Calculated properties

- C2H2 adsorbed on Rh(111) precovered with 4.0 CH3C per nm², 1.01 nm² cell: RPBE//rev-vdW-DF2 (remark: the same calculation in rev-vdW-DF2 missed its lab check on clean surfaces) adsorption energy E_ads (negative = bound) -1.79 eV, change in adsorption energy relative to the clean surface (positive = weaker binding) 0.30 eV